## Ti₄GeSi₇ [P-1]
r2SCAN results
rms displacement along one axis at 0 K (Ti): 0.038 Å
rms displacement along one axis at 0 K (Ge): 0.038 Å
rms displacement along one axis at 0 K (Si): 0.047 Å